DFT results

Formula & Space group & System & Functional & Remark & Result \\
\hline
diamond-cubic Ge & Fd-3m & F on Ge's site & HSE06 & a charge may not be stable; this method missed its lab check & highest stable charge 1 e; lowest stable charge -3 e \\
tellurantimony (diantimony tritelluride) & - & Sb-site Zr (ZrSb) & DD-RSH-CAM & a further charge may be stable; this method missed its lab check & highest stable charge 1 e; lowest stable charge 0.00 e \\
bixbyite In2O3 & Ia-3 & interstitial Si & r²SCAN with HSE06 band edges & a lower state may be missing; a further charge may be stable & highest stable charge 4 e; lowest stable charge 3 e \\
ZB indium monoarsenide & - & In-site Ca (CaIn) & DD-RSH-CAM & this method missed its lab check & highest stable charge 0.00 e; lowest stable charge -1 e \\
3R-MoS2 & R3m & Ga on Mo's site & DD-RSH-CAM & this method missed its lab check & highest stable charge 0.00 e \\
yttrium aluminum garnet (Y₃Al₅O₁₂) & - & Al-site W (WAl), 16a site, CN = 6 (O), d_avg = 1.92 Å & r²SCAN with HSE06 band edges & - & highest stable charge 3 e \\
wurtzite gallium mononitride & - & Ga-site C (CGa) & DD-RSH-CAM & this method missed its lab check & highest stable charge 1 e; lowest stable charge 0.00 e \\
4H-carborundum & - & Si-site Cd (CdSi), substitutional site 2b, coordination number 4 with C ligands, mean bond length at the site 1.89 Å & DD-RSH-CAM & - & highest stable charge 1 e; lowest stable charge -2 e \\
polar orthorhombic hafnium(IV) oxide & Pca2₁ & Hf-site Gd (GdHf) & HSE06 & not checked against measurements & highest stable charge 1 e; lowest stable charge -1 e \\
zinc-blende gallium(III) antimonide & - & Ga-site Si (SiGa) & DD-RSH-CAM & this method missed its lab check & highest stable charge 1 e; lowest stable charge 0.00 e \\
zirconium(IV) oxide (ZrO₂) & Pca2₁ & interstitial Pd (Pdᵢ) & r²SCAN with HSE06 band edges & a further charge may be stable; a lower state may be missing & highest stable charge 4 e; lowest stable charge 0.00 e \\
ferroelectric LiTaO3 & R3c & Sn on Ta's site & r²SCAN with HSE06 band edges & this method missed its lab check & highest stable charge 3 e; lowest stable charge -1 e \\
tetragonal lead(II) titanate & - & Ti-site C (CTi) & r²SCAN with HSE06 band edges & a charge may not be stable & highest stable charge 2 e; lowest stable charge 0.00 e \\
ZnInGaO4 & R3m & interstitial Na & DD-RSH-CAM & a lower state may be missing; this method missed its lab check & highest stable charge 1 e; lowest stable charge 0.00 e \\
ordered Hf₀.₅Zr₀.₅O₂ & P2₁ & Zr-site W (WZr), alloy with ordered site occupancies & HSE06 & a further charge may be stable & highest stable charge 2 e \\
wurtzite ZnO & P63mc & F on O's site & r²SCAN with HSE06 band edges & a further charge may be stable; this method missed its lab check & highest stable charge 1 e; lowest stable charge 0.00 e \\
β-gallium sesquioxide & C2/m & interstitial Cu (Cuᵢ) & r²SCAN with HSE06 band edges & a lower state may be missing; the carriers may be the host's own; a charge may not be stable; a further charge may be stable & highest stable charge 3 e \\
alpha-trisilicon tetranitride & - & Si-site Ge (GeSi), substitutional on Wyckoff letter c (multiplicity 6), nitrogen coordination number 4, mean neighbour distance 1.74 Å & r²SCAN with HSE06 band edges & - & highest stable charge 0.00 e; lowest stable charge -2 e \\
quartz-type germanium(IV) oxide & - & Ge-site Y (YGe) & HSE06 & not checked against measurements & highest stable charge 3 e; lowest stable charge -1 e \\
zinc-blende aluminum monophosphide & F-43m & interstitial Ta (Taᵢ) & DD-RSH-CAM & a lower state may be missing; a charge may not be stable; this method missed its lab check & highest stable charge 3 e; lowest stable charge -1 e \\
alpha-tellurium(IV) oxide & P4₁2₁2 & O-site As (AsO) & HSE06 & a further charge may be stable; not checked against measurements & highest stable charge 3 e; lowest stable charge -1 e \\
wurtzite indium mononitride & - & In-site As (AsIn) & HSE06 & a further charge may be stable; this method missed its lab check & highest stable charge 2 e; lowest stable charge 0.00 e \\
antimonselite (diantimony triselenide) & - & Sb-site Ga (GaSb), substitutional on Wyckoff letter c (multiplicity 4), selenium coordination number 5, mean neighbour distance 2.84 Å & DD-RSH-CAM & a further charge may be stable; a charge may not be stable & highest stable charge 0.00 e \\
CdI2-type hafnium(IV) sulfide & - & S-site Sn (SnS) & DD-RSH-CAM & a further charge may be stable & highest stable charge 4 e \\